SrNbIr [P4/nmm], hafnium substituting for niobium, 1 of 8 replaced by HSE06 => substitution energy -0.65 eV
cubic KTaO3, iridium substituting for tantalum, 1 of 7 replaced by MACE-MPA-0+D3(BJ) (machine-learned potential) => substitution energy 8.49 eV
TaNi3 [P6_3/mmc], molybdenum substituting for tantalum, 1 of 6 replaced by HSE06 => substitution energy 1.65 eV
tetragonal LaVO4 [I41/amd], Sb substituting for V, 1 in 6 by PBEsol (remark: doubtful: two programs disagree under PBEsol) => substitution energy 4.98 eV
V2Si2O7 [Fd-3m], F substituting for O (next to 4 V), 1 in 28 by HSE06 (remark: doubtful: the run may have ended in a false, metastable or unconverged electronic or spin state) => substitution energy 1.74 eV
Ag3PSe4 [Pmn2_1], gold substituting for phosphorus, 1 of 4 replaced by MACE-MPA-0 (machine-learned potential) => substitution energy 1.55 eV
VMoO5 [P4/n], Au substituting for Mo, 1 in 4 by r²SCAN (remark: doubtful: it includes the strain energy of another functional's geometry) => substitution energy 7.49 eV
MgCu2SnTe4 [I-42m], indium substituting for tin, 1 of 4 replaced by r2SCAN+rVV10 => substitution energy -0.43 eV
La2TaNbO8 [P2], Zr substituting for La (site 1 of 2), 1 in 4 by WC (remark: doubtful: it includes the strain energy of another functional's geometry) => substitution energy 1.93 eV
Ba2Mg3Zn [R-3m], indium substituting for magnesium, 1 of 12 replaced by r2SCAN+SOC (remark: doubtful: it includes the strain energy of another functional's geometry) => substitution energy -1.04 eV
Ti5Al2N3 [R-3m], hafnium substituting for titanium (site 2 of 3), 1 of 20 replaced by HSE06 => substitution energy 0.57 eV
monoclinic GaTe [C2/m], In substituting for Te (site 3 of 3), 1 in 18 by LDA (remark: doubtful: it includes the strain energy of another functional's geometry) => substitution energy 2.43 eV
Ta3B2 [P4/mbm], chlorine substituting for boron, 1 of 12 replaced by PBEsol => substitution energy 3.67 eV
PdNb2S6 [C2/m], bromine substituting for sulfur (site 2 of 3), 1 of 18 replaced by mBEEF (remark: doubtful: it includes the strain energy of another functional's geometry) => substitution energy 0.19 eV
Pt2NiCu3 [C2/m], palladium substituting for platinum, 1 of 12 replaced by HSE06 => substitution energy 0.26 eV
Nb4C2SiGe [P-6m2], nitrogen substituting for carbon, 1 of 8 replaced by r²SCAN => substitution energy -0.65 eV
MgCd2STe2 [Cm], antimony substituting for tellurium (next to 2 Cd and 2 Mg), 1 of 12 replaced by PBEsol (remark: doubtful) => substitution energy 1.89 eV
Cu6InO8 [I4/mmm], sulfur substituting for oxygen, 1 of 16 replaced by MACE-MPA-0 (machine-learned potential) => substitution energy 2.25 eV
PbZn3S4 [P-43m], boron substituting for zinc, 1 of 12 replaced by PBEsol => substitution energy 2.73 eV
Ta2PdS6 [C2/m], zirconium substituting for tantalum, 1 of 6 replaced by MS1 (remark: doubtful: it includes the strain energy of another functional's geometry) => substitution energy -1.01 eV
CoAl5 [I4/mcm], manganese substituting for cobalt, 1 of 4 replaced by HSE06 (remark: doubtful: it includes the strain energy of another functional's geometry) => substitution energy 1.77 eV
Cu2CdSiS4 [Pmn2_1], niobium substituting for cadmium, 1 of 4 replaced by BEEF-vdW (remark: doubtful: it includes the strain energy of another functional's geometry) => substitution energy 1.79 eV
Ba4Ta2O9 [P63/m], Rb substituting for Ba (site 3 of 3), 1 in 8 by r²SCAN => substitution energy 4.40 eV
Nb2VAu2 [I4/mmm], molybdenum substituting for vanadium, 1 of 5 replaced by LDA (remark: doubtful: it includes the strain energy of another functional's geometry) => substitution energy -0.25 eV
B-type Sc2O3, selenium substituting for oxygen (site 3 of 5), 1 of 27 replaced by r2SCAN+rVV10 => substitution energy 5.77 eV
TaSiC2 [P-4m2], Zr substituting for Ta, 1 in 8 by LAK (remark: doubtful: it includes the strain energy of another functional's geometry) => substitution energy -0.40 eV
Hf4MoGe3 [C2/c], zinc substituting for germanium (next to 2 Ge and 8 Hf), 1 of 12 replaced by PBEsol => substitution energy 1.08 eV
CoAsS [Pmn21], Se substituting for S, 1 in 8 by PBEsol => substitution energy 0.49 eV
TaB2 [P-3m1], Re substituting for Ta, 1 in 18 by vdW-DF3-opt1 => substitution energy 2.75 eV
TiAu2Al [Fm-3m], silver substituting for gold, 1 of 16 replaced by r²SCAN => substitution energy 0.57 eV
alpha-quartz GeO2 [P3121], Ni substituting for Ge, 1 in 9 by PBEsol => substitution energy 5.26 eV
Ga3Al3AsSb5 [Pm], tin substituting for gallium (site 1 of 3), 1 of 6 replaced by PBEsol (remark: doubtful) => substitution energy 0.78 eV